{"compound": "the reaction CH3CO* → CH3C* + O* on Ru/Si-terminated CsCl-type RuSi(110)", "method": "RPBE//rev-vdW-DF2", "activation energy from the adsorbed reactant [eV]": 1.51}